First-principles data

According to r2SCAN-L, hexagonal CuScSi (P6₃/mmc) ((0001) biaxial strain, ε = +1.6%) has a V/N of 16.2 Å³ per atom.
At the PET-OMat-S (machine-learned potential) level, Nb5Ru (P4/mmm) shows a V/N of 17.5 Å³ per atom.